Rb4CdP2 (space group R-3m) was studied in r²SCAN, where its lowest ω_opt(Γ) (< 0 if imaginary) equals 37.87 cm^-1.